a-InGaZnO4 (low density, 5.53 g/cc), O atom (bonded to 2 In and 2 Zn at 2.05 to 2.15 Å), no defects, quench #5 by DFT-r2SCAN (remark: such values missed their lab check; a learned potential made the glass) => ¹⁷O C_Q 1.94 MHz, quadrupolar asymmetry parameter ηQ 0.72
a-InGaZnO (In:Ga:Zn = 2:1:1), O atom (bonded to 2 In and 1 Ga at 1.85 to 2.14 Å), no defects, quench #3 by LAK on r2SCAN geometries (remark: such values missed their lab check; a learned potential made the glass) => ¹⁷O C_Q 4.04 MHz
amorphous In-Ga-Zn oxide (In:Ga:Zn = 4:1:1), O atom (bonded to 3 In and 1 Zn; 3.35 Å from the defect) at an O vacancy (charge 0; the missing O was bonded to 2 In and 2 Ga; nearest metals Ga at 1.5 Å, Ga at 1.7 Å, In at 2.3 Å, In at 2.4 Å and Ga at 3.4 Å) by HSE06 on r2SCAN geometries (remark: such values missed their lab check; a learned potential made the glass; the structure isn't a minimum in HSE06) => ¹⁷O C_Q -2.44 MHz
a-InGaZnO (In:Ga:Zn = 3:1:1), O atom (bonded to 2 In, 1 Ga and 1 Zn; 3.11 Å from the defect) at an O vacancy holding one H (charge -1; as H on metal; the missing O was bonded to 2 In and 2 Zn; nearest metals Zn at 2.0 Å, In at 2.3 Å, In at 2.4 Å, Ga at 2.5 Å and Zn at 2.6 Å) by DFT-r2SCAN (remark: such values missed their lab check; a learned potential made the glass; it may ionize in a larger cell; metals trap two of the electrons, and in HSE06 such forms are almost never as stable as charge +1) => ¹⁷O C_Q 2.92 MHz, quadrupolar asymmetry parameter ηQ 0.36
a-InGaZnO (In:Ga:Zn = 5:1:6), O atom (bonded to 4 In; 3.74 Å from the defect) at interstitial H (charge +1; as a hydroxyl; nearest metals In at 2.6 Å, In at 2.6 Å, In at 2.7 Å, In at 2.8 Å and Zn at 3.5 Å) by LAK on r2SCAN geometries (remark: such values missed their lab check; a learned potential made the glass; includes a lasting rearrangement of the glass) => ¹⁷O C_Q 2.04 MHz
a-InGaZnO (In:Ga:Zn = 1:3:2), O atom (bonded to 2 Ga and 1 Zn; 3.01 Å from the defect) at an O vacancy (charge +2; the missing O was bonded to 1 Ga and 2 Zn; nearest metals Zn at 2.4 Å, Zn at 2.6 Å, Ga at 2.8 Å, Ga at 3.4 Å and Ga at 3.4 Å) by HSE06 on r2SCAN geometries (remark: such values missed their lab check; a learned potential made the glass) => ¹⁷O C_Q 5.46 MHz
amorphous In-Ga-Zn oxide (In:Ga:Zn = 1:1:2), O atom (bonded to 1 Ga and 3 Zn at 1.87 to 2.23 Å), defect-free, quenched sample 1 by DFT-r2SCAN (remark: such values missed their lab check; a learned potential made the glass) => ¹⁷O C_Q -3.12 MHz, quadrupolar asymmetry parameter ηQ 0.61
amorphous oxide of Ga and Zn in the atomic ratio 2:1, O atom (bonded to 3 Ga; 3.14 Å from the defect) at interstitial H (charge -1; as H on metal; nearest metals Ga at 1.6 Å, Zn at 1.8 Å, Ga at 2.9 Å, Ga at 3.2 Å and Zn at 3.2 Å) by DFT-r2SCAN (remark: such values missed their lab check; a learned potential made the glass; usually not the lowest form at this charge; includes a lasting rearrangement of the glass) => ¹⁷O C_Q 5.11 MHz, quadrupolar asymmetry parameter ηQ 0.36